Computed values

3R-WS₂, shear strain of +6.75% between the [11-20] and [0001] directions by rVV10 => lowest optical phonon frequency at Γ (imaginary shown as negative) 278.0 cm^-1
Ba₂CuO₂F (R-3m, no. 166) by RS-DDH => calculated Eg^dir 4.875 eV
NaAlAsH (P6₃mc, no. 186), under 9 GPa pressure by PBE0 (remark: without LO-TO splitting) => highest-frequency Γ mode without LO–TO splitting 1807 cm^-1
Cd₂Sc₃InO₈ (R-3m, no. 166), under biaxial strain of -2.4% in the (0001) plane by rev-vdW-DF2 => calculated Eg^dir 2.518 eV